Computed values

crystal, system, method, remark, adsorbate binding energy Eb (more negative = stronger binding) [eV]
"Br2 adsorbed on Si0.5Ge0.5(100)-(2×1), with one H on each dimer atom", "coverage 0.82 per nm², intact", RPBE-D3//r²SCAN+rVV10, "not checked against measurements; one random arrangement of the alloy; at best metastable, as a reacted form is lower in r2SCAN+rVV10", -0.41
"Hf(NMe2)4 adsorbed on Ru(0001), with a quarter layer of O in hcp hollows (2×2)", "coverage 0.99 per nm², intact", vdW-DF2, not checked against measurements, -1.83